DFT results

According to r2SCAN, Ac1 Ag3 O12 Sc4 [Im3̄, cubic] has a mean net atomic charge of Ag from Bader analysis of 1.19 e, a mean net atomic charge of Sc from Bader analysis of 2.11 e, a mean net atomic charge of Ac from Bader analysis of 2.26 e and a mean net atomic charge of O from Bader analysis of -1.19 e.